{"compound": "BaFe₄Sb₂O₁₂", "space_group": "I4/m, tetragonal", "method": "r2SCAN+U shifted to the HSE06 gap", "refractive index at long wavelengths": 2.04, "electronic permittivity": 4.16, "refractive index at 589 nm": 2.11, "birefringence at long wavelengths": 0.076, "birefringence at 589 nm": 0.086, "Abbe number": 19}
{"compound": "LaCm(PO₄)₂", "space_group": "I4̄m2, tetragonal", "method": "r2SCAN shifted to the HSE06 gap", "refractive index at long wavelengths": 1.74, "electronic permittivity": 3.03, "refractive index at 589 nm": 1.76, "birefringence at long wavelengths": 0.068, "birefringence at 589 nm": 0.071, "Abbe number": 71}
{"compound": "Li6VCl8", "space_group": "Fm-3m", "method": "r2SCAN+U shifted to the HSE06 gap", "refractive index at long wavelengths": 1.71, "electronic permittivity": 2.94, "refractive index at 589 nm": 1.73, "Abbe number": 53, "onset of direct absorption at 1 per μm [eV]": 5.66, "computed onset above band gap [eV]": 1.14}
{"compound": "Ca2TaMoO6", "space_group": "C2/m", "method": "r2SCAN+U shifted to the HSE06 gap", "refractive index at long wavelengths": 2.23, "electronic permittivity": 4.95, "refractive index at 589 nm": 2.35, "birefringence at long wavelengths": 0.029, "birefringence at 589 nm": 0.048, "onset of direct absorption at 1 per μm [eV]": 2.99}
{"compound": "MgCoFe₄O₈", "space_group": "R3m, rhombohedral", "method": "r2SCAN+U shifted to the HSE06 gap", "refractive index at long wavelengths": 2.17, "electronic permittivity": 4.70, "refractive index at 589 nm": 2.28, "birefringence at long wavelengths": 0.044, "birefringence at 589 nm": 0.054, "onset of direct absorption at 1 per μm [eV]": 2.95}
{"compound": "C₉H₁₂Cu₂N₈O₃", "space_group": "P1̄, triclinic", "method": "r2SCAN+rVV10 shifted to the HSE06 gap", "refractive index at long wavelengths": 1.70, "electronic permittivity": 2.88, "refractive index at 589 nm": 1.72, "birefringence at long wavelengths": 0.278, "birefringence at 589 nm": 0.300, "Abbe number": 36}
{"compound": "RbHfTiN₃", "space_group": "Cmcm, orthorhombic", "method": "r2SCAN shifted to the HSE06 gap", "refractive index at long wavelengths": 2.63, "electronic permittivity": 6.91, "refractive index at 589 nm": 3.01, "birefringence at long wavelengths": 0.018, "birefringence at 589 nm": 0.307, "onset of direct absorption at 1 per μm [eV]": 2.04}
{"compound": "BaTmF₅", "space_group": "C2/c, monoclinic", "method": "r2SCAN shifted to the HSE06 gap", "refractive index at long wavelengths": 1.54, "electronic permittivity": 2.38, "refractive index at 589 nm": 1.55, "birefringence at long wavelengths": 0.016, "birefringence at 589 nm": 0.016, "Abbe number": 100}
{"compound": "BaMgBe₂F₈", "space_group": "C2/m, monoclinic", "method": "r2SCAN shifted to the HSE06 gap", "refractive index at long wavelengths": 1.38, "electronic permittivity": 1.92, "refractive index at 589 nm": 1.39, "birefringence at long wavelengths": 0.013, "birefringence at 589 nm": 0.013, "Abbe number": 120}
{"compound": "C₆H₁₄Mo₂N₂O₈S₄Zn", "space_group": "P2₁, monoclinic", "method": "r2SCAN+rVV10 shifted to the HSE06 gap", "refractive index at long wavelengths": 1.96, "electronic permittivity": 3.85, "refractive index at 589 nm": 2.03, "birefringence at long wavelengths": 0.149, "birefringence at 589 nm": 0.194, "Abbe number": 18}
{"compound": "Tl2AgIn3F12", "space_group": "R-3m", "method": "r2SCAN shifted to the HSE06 gap", "refractive index at long wavelengths": 1.60, "electronic permittivity": 2.55, "refractive index at 589 nm": 1.62, "birefringence at long wavelengths": 0.027, "birefringence at 589 nm": 0.029, "Abbe number": 41}
{"compound": "Mg2(BO3)F", "space_group": "Pnma", "method": "r2SCAN shifted to the HSE06 gap", "refractive index at long wavelengths": 1.57, "electronic permittivity": 2.46, "refractive index at 589 nm": 1.58, "birefringence at long wavelengths": 0.042, "birefringence at 589 nm": 0.043, "Abbe number": 83}
{"compound": "Sn₂(BF₄)F₃", "space_group": "Pnma, orthorhombic", "method": "r2SCAN+rVV10 shifted to the HSE06 gap", "refractive index at long wavelengths": 1.66, "electronic permittivity": 2.74, "refractive index at 589 nm": 1.69, "birefringence at long wavelengths": 0.016, "birefringence at 589 nm": 0.019, "Abbe number": 29}
{"compound": "CsRb₂AlSb₂", "space_group": "Ibam, orthorhombic", "method": "r2SCAN+rVV10 shifted to the HSE06 gap", "refractive index at long wavelengths": 2.64, "electronic permittivity": 6.95, "refractive index at 589 nm": 2.90, "birefringence at long wavelengths": 0.162, "birefringence at 589 nm": 0.561, "onset of direct absorption at 1 per μm [eV]": 1.47}
{"compound": "TlNiAsBr₆", "space_group": "P312, trigonal", "method": "r2SCAN+U+rVV10 shifted to the HSE06 gap", "refractive index at long wavelengths": 2.25, "electronic permittivity": 5.06, "refractive index at 589 nm": 2.40, "birefringence at long wavelengths": 0.010, "birefringence at 589 nm": 0.010, "Abbe number": 11}
{"compound": "C₂₀H₂₀Br₂CuN₄O₄", "space_group": "P1̄, triclinic", "method": "r2SCAN+rVV10 shifted to the HSE06 gap", "refractive index at long wavelengths": 1.75, "electronic permittivity": 3.07, "refractive index at 589 nm": 1.79, "birefringence at long wavelengths": 0.271, "birefringence at 589 nm": 0.298, "Abbe number": 26}
{"compound": "Ag₂PdF₈", "space_group": "P2₁/c, monoclinic", "method": "r2SCAN shifted to the HSE06 gap", "refractive index at long wavelengths": 2.10, "electronic permittivity": 4.39, "refractive index at 589 nm": 2.34, "birefringence at long wavelengths": 0.278, "birefringence at 589 nm": 0.324, "onset of direct absorption at 1 per μm [eV]": 2.41}
{"compound": "Sr₂CuO₃", "space_group": "Immm, orthorhombic", "method": "r2SCAN shifted to the HSE06 gap", "refractive index at long wavelengths": 2.12, "electronic permittivity": 4.50, "refractive index at 589 nm": 2.27, "birefringence at long wavelengths": 0.637, "birefringence at 589 nm": 0.919, "onset of direct absorption at 1 per μm [eV]": 3.45}
{"compound": "BaGeB₂Se₆", "space_group": "P1, triclinic", "method": "r2SCAN shifted to the HSE06 gap", "refractive index at long wavelengths": 2.60, "electronic permittivity": 6.78, "refractive index at 589 nm": 2.81, "birefringence at long wavelengths": 0.144, "birefringence at 589 nm": 0.223, "Abbe number": 8.4}
{"compound": "Rb₂LaHgF₈", "space_group": "P1̄, triclinic", "method": "r2SCAN shifted to the HSE06 gap", "refractive index at long wavelengths": 1.62, "electronic permittivity": 2.61, "refractive index at 589 nm": 1.68, "birefringence at long wavelengths": 0.209, "birefringence at 589 nm": 0.276, "onset of direct absorption at 1 per μm [eV]": 2.58}
{"compound": "TlYMnSe₃", "space_group": "Cmcm, orthorhombic", "method": "r2SCAN+rVV10 shifted to the HSE06 gap", "refractive index at long wavelengths": 2.64, "electronic permittivity": 6.95, "refractive index at 589 nm": 2.89, "birefringence at long wavelengths": 0.099, "birefringence at 589 nm": 0.152, "onset of direct absorption at 1 per μm [eV]": 2.68}
{"compound": "K3Ba2NpSe6", "space_group": "C2/m", "method": "r2SCAN+rVV10 shifted to the HSE06 gap", "refractive index at long wavelengths": 2.38, "electronic permittivity": 5.65, "refractive index at 589 nm": 2.20, "birefringence at long wavelengths": 0.141, "birefringence at 589 nm": 0.177, "onset of direct absorption at 1 per μm [eV]": 1.25}
{"compound": "Cs₂KAu₃As₂", "space_group": "R3̄m, rhombohedral", "method": "r2SCAN+rVV10 shifted to the HSE06 gap", "refractive index at long wavelengths": 2.74, "electronic permittivity": 7.50, "refractive index at 589 nm": 3.41, "birefringence at long wavelengths": 0.132, "birefringence at 589 nm": 0.371, "onset of direct absorption at 1 per μm [eV]": 2.22}
{"compound": "Cs₂(OH)F", "space_group": "P2₁/m, monoclinic", "method": "r2SCAN shifted to the HSE06 gap", "refractive index at long wavelengths": 1.56, "electronic permittivity": 2.43, "refractive index at 589 nm": 1.57, "birefringence at long wavelengths": 0.008, "birefringence at 589 nm": 0.007, "Abbe number": 58}